First-principles data

[DFT-HSE06] β-Si₃N₄, B-on-N substitution, on the 2c site with 3 Si neighbours at a mean 1.73 Å: nearest-neighbour distance dNN of B (neighbour: N), charge +2 = 1.58 Å, Δr(B) from the lattice site, q = +2 = 0.86 Å, nearest-neighbour distance dNN of B (neighbour: N), charge +1 = 1.67 Å, Δr(B) from the lattice site, q = +1 = 0.76 Å, nearest-neighbour distance dNN of B (neighbour: Si), charge -1 = 1.85 Å, Δr(B) from the lattice site, q = -1 = 0.01 Å